r²SCAN gives MgTiH3 (Cmcm) an electronic density of states near the Fermi level (within about 0.2 eV) of 0.308 states/eV per atom.
PET-OMat-S (machine-learned potential) predicts that Zr2VC (P6_3/mmc) (remark: without LO-TO splitting) has a highest optical phonon frequency at Γ of 532 1/cm.
PET-OMAD-S+D3(BJ) (machine-learned potential) predicts that MgScSe2I (I-4m2) (pressurized to 3 GPa) has a softest optical mode frequency at q = 0 (negative if unstable) of -34.28 1/cm.
PBE+rVV10L predicts that ReSSe (P-3m1) has an electronic density of states near the Fermi level (within about 0.2 eV) of 0.688 states/eV per atom.
r²SCAN predicts that In2CH2 (I-4m2) has a ΔH_f of 0.65 eV per atom.
Stillinger-Weber (force field) predicts that Cd3HgS2Se2 (Pmm2) (biaxially strained by +0.75% in the (100) plane) has a ΔE vs. the undeformed cell of 1.101 meV/atom and a mean biaxial stress (tension positive) of 0.872 GPa.
GFN1-xTB (tight binding) gives SiSn (Fm-3m) (biaxially strained by +1.5% in the (001) plane, cell otherwise fixed) a softest optical mode frequency at q = 0 (negative if unstable) of 282.9 1/cm.
r²SCAN predicts that NbZrCN (P4/mmm) has an electronic density of states near the Fermi level (within about 0.2 eV) of 0.363 states/eV per atom, an average band velocity magnitude at E_F of 7.836 10⁵ m/s, a modulus of rigidity (Hill average) of 182.1 GPa, a VRH Young's modulus of 449.7 GPa, an elastic tensor component C11 of 539.1 GPa and an elastic tensor component C12 of 208.0 GPa.
PBE+D3(BJ) predicts that ZrTiS2Se2 (P-3m1) has a V/N of 21.0 Å³ per atom.
MS2 predicts that Au2PdIn (P3m1) (remark: doubtful) has an average band velocity magnitude at E_F of 7.590 10⁵ m/s.
PET-OMat-S (machine-learned potential) predicts that Ba2TiTaO6 (P4/mmm) (uniaxial [001] strain of +0.8%) has a V/N of 13.8 Å³ per atom.
GGA-PBEsol predicts that Y2Ni2BiSb (R3m) (biaxially strained by -1.5% in the (0001) plane) has a cell parameter a of 4.408 angstrom, a cell length c of 22.20 angstrom, a crystallographic density D_x of 8.346 g cm⁻³, an avg. NN distance r_NN of 2.703 angstrom, a shortest Y–neighbor distance in the first coordination shell of 2.687 angstrom and a maximum distance from Y to its first-shell neighbors of 3.155 angstrom.
GGA-PBE gives Ir3RhAl4 (Im-3m) a V/N of 13.7 Å³ per atom.
GGA-PBEsol predicts that Cd2STe (P3m1) (biaxially strained by +3% in the (0001) plane) has a strain along the (0001) plane normal of -2.532 %.
MACE-MPA-0 (machine-learned potential) predicts that CdZn3S2Se2 (R3m) has a B_0 of 57 GPa.
GGA-PBEsol predicts that CeCo3Ag2 (P6/mmm) (remark: doubtful) has a ΔH_f of 0.18 eV per atom.
PET-OMat-S (machine-learned potential) gives Ta2MoCN2 (P-6m2) (remark: without LO-TO splitting) a highest optical phonon frequency at Γ of 690 1/cm.
MACE-MPA-0 (machine-learned potential) predicts that Ni3Zn3Sn2 (Pmm2) has a B_0 of 95 GPa.
GGA-PBEsol gives a two-dimensional crystal of PdTaNbS6 (+3% in-plane biaxial strain) an electronic density of states near the Fermi level (within about 0.2 eV) of 0.140 states/eV per atom, a ΔE vs. the undeformed cell of 18.44 meV/atom and a mean normal membrane stress (tension positive) of 3.062 N/m.
PBE+SOC gives TiPtSi (F-43m) (in the TiNiSi lattice) a modulus of rigidity (Hill average) of 84.59 GPa, a VRH Young's modulus of 233.6 GPa, an elastic tensor component C11 of 402.5 GPa, an elastic tensor component C12 of 288.3 GPa and an elastic tensor component C44 of 110.1 GPa.
GGA-PBE predicts that Sn2SSe (R-3m) has a V/N of 26.4 Å³ per atom.
GGA-PBE predicts that Mg3SSe2 (P3m1) (-1.5% strain along [11-20], no Poisson relaxation) has a ΔE vs. the undeformed cell of 1.456 meV/atom and a uniaxial stress (+ tensile, − compressive) of -1.192 GPa.
r²SCAN gives ZnLa2O4 (I4/mmm) a calculated energy gap of 0.93 eV.
GGA-PBEsol predicts that MnFe2Pt3 (P2/m) (remark: doubtful: it includes the strain energy of another functional's geometry) has a ΔH_f of -0.19 eV per atom.
HSE06@PBE predicts that Sn2S3Se (Pmc2_1) (uniaxial [010] strain of -1.2%) has a calculated E_g^dir of 1.498 eV.
rigid-ion Morse (force field) predicts that Sr2ZrSnO6 (Amm2) has a V/N of 14.0 Å³ per atom.
LDA gives Mg2Cd2CaZnO6 (Cm) (remark: doubtful: it includes the strain energy of another functional's geometry) a ΔH_f of -2.18 eV per atom.
LDA predicts that InFeO3 (P63/mmc) has a calculated energy gap of 0.00 eV.
LDA gives Ge2SbGaTe5 (P3m1) (+0.8% biaxial strain in the (0001) plane) an electronic density of states near the Fermi level (within about 0.2 eV) of 0.277 states/eV per atom.
GGA-PBEsol gives RbBiTe2 (P6_3/mmc) a V/N of 37.7 Å³ per atom.
GGA-PBE predicts that MnMg2In (Fm-3m) (remark: without LO-TO splitting) has a highest optical phonon frequency at Γ of 216 1/cm.
GGA-PBEsol predicts that Sn2CO6 (C2) has a CBM effective mass of 0.32 m_e.